Simulation summary

rhombohedral perovskite LaNiO₃(112̄0) surface, 10.8 Å film | AM05 | work function Φ: 5.2 eV
Ru₂IrSi₃(110) surface (P4/mmm, #123), 4.2 Å film | DFT-PBEsol | work function Φ: 5.1 eV
Cu₂SnP₂(112̄0) surface (P3̄m1, #164), 7.6 Å film | rev-vdW-DF2 | work function Φ: 4.8 eV
ScNi₂B₂C(100) surface (I4/mmm, #139), 8.4 Å film | DFT-r2SCAN | work function Φ: 4.4 eV
BaPt₄Si₄(100) surface (I4/m, #87), 12.7 Å film | DFT-r2SCAN | work function Φ: 4.2 eV
HfZrAsP(112̄0) surface (R3m, #160), 3.7 Å film | DFT-PBEsol | work function Φ: 4.5 eV
SnSi₈C(112̄0) surface (R3m, #160), 5.6 Å film | DFT-PBEsol | work function Φ: 4.6 eV
Mg₄PdZn₂(0001) surface (R3̄m, #166), 7.2 Å film | HISS (remark: doubtful) | work function Φ: 3.5 eV
HfTiSe₄ (C2/m, #12), 2D sheet, 2 layers | rev-vdW-DF2 | work function Φ: 5.5 eV
BaZn₂Si₂(100) surface (I4/mmm, #139), 6.7 Å film | DFT (LDA) | work function Φ: 3.8 eV
Sc₂C(101̄0) surface (P3̄m1, #164), 5.7 Å film | DFT (LDA) | work function Φ: 2.0 eV
Y₂Pt₂In₃(110) surface (C2/m, #12), 11.9 Å film | HISS+SOC | work function Φ: 3.5 eV
Y₅PdAl₄(110) surface (P4/mmm, #123), 7.5 Å film | DFT-HSE06 | work function Φ: 3.7 eV
Hf₂Ni₂Sn(100) surface (P4₂/mnm, #136), 3.5 Å film | DFT-PBEsol | work function Φ: 3.9 eV
ZrIn₃, (100)-oriented slab, about 11 Å thick, with Pb for the outermost In | DFT-PBEsol | work function Φ: 3.9 eV
Pd2Au5Ag2, (001) film, about 8 Å thick (on the ordered crystal's own axes), with Hg for the outermost Au | optPBE-vdW | work function Φ: 4.7 eV
YNiAu(001) surface (P2₁/c, #14), 10.3 Å film | DFT-r2SCAN | work function Φ: 3.8 eV
NiAg₂Al₅(112̄0) surface (R3m, #160), 7.1 Å film | DFT-HSE06 (remark: doubtful: the cells may differ in a second way, such as a distortion that only some of them made, so their differences needn't come from the stated change) | work function Φ: 4.1 eV
Mg₂Sc₂Pt₃(112̄0) surface (R3̄m, #166), 9.1 Å film | DFT (LDA) | work function Φ: 3.5 eV
CoSn4 (Ccce), (010) surface, 11.5 Å film | DFT-HSE06 | work function Φ: 4.3 eV
Hf₂MnRh(110) surface (P4/mmm, #123), 8.9 Å film | DFT-HSE06 (remark: doubtful) | work function Φ: 4.0 eV
güggenite (MgCu₂O₃), (010) slab, 18.7 Å film | DFT-r2SCAN | work function Φ: 5.5 eV
Ti₂RhSi₂(100) surface (P4/mbm, #127), 9.1 Å film | r2SCAN+SOC | work function Φ: 4.2 eV
HfVGa, (100)-oriented slab, about 9 Å thick (on the ordered crystal's own axes) | DFT-PBEsol | work function Φ: 4.0 eV
CaLaSe2 (I41/amd), (001) surface, 11.9 Å film | r2SCAN+SOC (remark: doubtful) | work function Φ: 2.1 eV
YCo2Zn (R3m), (11-20) surface, 4.0 Å film | DFT-r2SCAN (remark: doubtful) | work function Φ: 4.2 eV
MoCr₄(100) surface (I4/m, #87), 6.5 Å film | DFT-HSE06 | work function Φ: 4.5 eV
Ti₄AuGaC₂(112̄0) surface (P6̄m2, #187), 4.6 Å film | DFT-r2SCAN | work function Φ: 3.7 eV
CuIn₂Sb₂(001) surface (P2₁/c, #14), 11.2 Å film | r2SCAN+D4+SOC | work function Φ: 4.0 eV
CoNi₂(010) surface (C2/c, #15), 11.0 Å film | DFT-PBEsol | work function Φ: 4.5 eV
Fe5As (Cmmm), (010) surface, 5.9 Å film | DFT-r2SCAN (remark: doubtful) | work function Φ: 4.8 eV
BaAuZnIn(112̄0) surface (R3m, #160), 11.4 Å film | DFT-HSE06 (remark: doubtful: this k-mesh is coarse for a metal) | work function Φ: 3.2 eV